{"compound": "Nb2Rh2GaBi", "space_group": "I-42d", "method": "r2SCAN+rVV10", "directional harmonic mean hole mass ⟨1/mh*⟩⁻¹ [m0]": 0.539}
{"compound": "C14H9I", "space_group": "Pnma", "system": "at 3 gigapascals", "method": "r2SCAN+D3(BJ)", "remark": "doubtful", "directional harmonic mean hole mass ⟨1/mh*⟩⁻¹ [m0]": 2.076}
{"compound": "ordered Sr0.5Ca0.5Pb2O5", "space_group": "P1", "method": "r²SCAN", "directional harmonic mean hole mass ⟨1/mh*⟩⁻¹ [m0]": 1.602}
{"compound": "monoclinic ZrO2", "space_group": "P2_1/c", "system": "shear strain of +3% between the [010] and [100] directions", "method": "r²SCAN", "remark": "doubtful", "directional harmonic mean hole mass ⟨1/mh*⟩⁻¹ [m0]": 2.680}
{"compound": "Pb3F4Br2", "space_group": "P-3m1", "method": "GGA-PBEsol", "remark": "doubtful: two programs disagree under PBEsol", "directional harmonic mean hole mass ⟨1/mh*⟩⁻¹ [m0]": 3.740, "Poisson's ratio νH in the Hill approximation": 0.291}
{"compound": "Cl4 S1 W1", "space_group": "P-1", "method": "HSE06+D3(BJ)", "remark": "doubtful", "directional harmonic mean hole mass ⟨1/mh*⟩⁻¹ [m0]": 2.954}
{"compound": "Ba2Sr2Se3Te", "space_group": "I4/mmm", "system": "at 6 GPa", "method": "r²SCAN", "remark": "doubtful", "directional harmonic mean hole mass ⟨1/mh*⟩⁻¹ [m0]": 0.400}
{"compound": "monoclinic WO3", "space_group": "P2_1/c", "system": "+0.5% biaxial strain parallel to (010)", "method": "GGA-PBEsol", "remark": "doubtful", "directional harmonic mean hole mass ⟨1/mh*⟩⁻¹ [m0]": 1.909}
{"compound": "ZnN6 (zinc nitride)", "space_group": "C2", "system": "+0.8% biaxial strain parallel to (010)", "method": "GGA-PBEsol", "directional harmonic mean hole mass ⟨1/mh*⟩⁻¹ [m0]": 1.802, "energy relative to the unstrained structure [meV per atom]": 0.007, "⟨σ∥⟩ (tension positive) [GPa]": 0.230}
{"compound": "C2H3AuClN", "space_group": "P2_1/m", "system": "at 0.5 gigapascals", "method": "TPSS", "directional harmonic mean hole mass ⟨1/mh*⟩⁻¹ [m0]": 2.540}
{"compound": "Na2NiCl5 (sodium nickel chloride)", "space_group": "I4mm", "method": "DFT-LDA", "remark": "doubtful: the gap is so narrow that the bands may be inverted", "directional harmonic mean hole mass ⟨1/mh*⟩⁻¹ [m0]": 2.470}
{"compound": "C2H18CdN2O12S2", "space_group": "P-1", "system": "at 0.5 GPa", "method": "r2SCAN+D3(BJ)", "directional harmonic mean hole mass ⟨1/mh*⟩⁻¹ [m0]": 3.685}
{"compound": "As1 Ba4 Br1 Te2", "space_group": "I4/mmm", "method": "r²SCAN", "directional harmonic mean hole mass ⟨1/mh*⟩⁻¹ [m0]": 0.552, "G_VRH [GPa]": 16.87, "aggregate Young's modulus Y (VRH) [GPa]": 42.41, "elastic constant C11 [GPa]": 72.89, "elastic constant C12 [GPa]": 10.08}
{"compound": "C4 Ca1 O4", "space_group": "I4_1/amd", "system": "-0.8% axial strain in the [100] direction", "method": "LAK", "remark": "doubtful", "directional harmonic mean hole mass ⟨1/mh*⟩⁻¹ [m0]": 3.112}
{"compound": "Al4 As10 Ga2 In1 Sc3", "space_group": "C2", "method": "GGA-PBEsol", "directional harmonic mean hole mass ⟨1/mh*⟩⁻¹ [m0]": 0.551}
{"compound": "YSc3In2N6 (yttrium scandium indium nitride)", "space_group": "Amm2", "system": "-1.2% biaxial strain parallel to (001)", "method": "rSCAN", "directional harmonic mean hole mass ⟨1/mh*⟩⁻¹ [m0]": 0.670, "energy relative to the unstrained structure [meV per atom]": 4.247, "⟨σ∥⟩ (tension positive) [GPa]": -4.509}
{"compound": "C2H9N4O4P", "space_group": "Cc", "system": "at 1 gigapascals", "method": "r2SCAN+D4", "remark": "doubtful", "directional harmonic mean hole mass ⟨1/mh*⟩⁻¹ [m0]": 4.625}
{"compound": "TiCl2", "space_group": "Fmm2", "system": "-0.5% biaxial strain in the (010) plane", "method": "OFR2", "remark": "doubtful", "directional harmonic mean hole mass ⟨1/mh*⟩⁻¹ [m0]": 0.891}
{"compound": "Be-Co-Ir-Al compound Be8CoIrAl2", "space_group": "P-4m2", "system": "-0.5% axial strain in the [100] direction", "method": "r²SCAN", "directional harmonic mean hole mass ⟨1/mh*⟩⁻¹ [m0]": 0.296, "energy relative to the unstrained structure [meV per atom]": 0.303, "σ_uniaxial (tensile > 0) [GPa]": -2.038}
{"compound": "Ga2SnSi3O11", "space_group": "P1", "system": "on the lattice of Al2SnSi3O11", "method": "r2SCAN+D3(BJ)", "remark": "doubtful", "directional harmonic mean hole mass ⟨1/mh*⟩⁻¹ [m0]": 7.155}
{"compound": "C17H22B10", "space_group": "P-1", "system": "at 4 gigapascals", "method": "HSE06+D3(BJ)", "remark": "doubtful", "directional harmonic mean hole mass ⟨1/mh*⟩⁻¹ [m0]": 2.436}
{"compound": "Ba4Ta2O9", "space_group": "P63/m", "method": "r²SCAN", "remark": "doubtful", "directional harmonic mean hole mass ⟨1/mh*⟩⁻¹ [m0]": 3.002}
{"compound": "TiO2 (titanium oxide)", "space_group": "Pnma", "method": "revTPSS", "directional harmonic mean hole mass ⟨1/mh*⟩⁻¹ [m0]": 2.981, "experiment": "TiO2 (anatase, I41/amd): hole mass = 0.8 m_e"}
{"compound": "Al3 As1 N2", "space_group": "Cmc2_1", "system": "+2.25% biaxial strain parallel to (001)", "method": "GGA-PBEsol", "directional harmonic mean hole mass ⟨1/mh*⟩⁻¹ [m0]": 0.980, "energy relative to the unstrained structure [meV per atom]": 12.07, "⟨σ∥⟩ (tension positive) [GPa]": 6.198}